Calculated properties

AM05+U predicts that CsScSe2 (space group R-3m) has a mean electron mass of 0.51 electron masses.

rVV10 gives C4H10N2O4 (space group Pccn) a mean electron mass of 3.31 electron masses.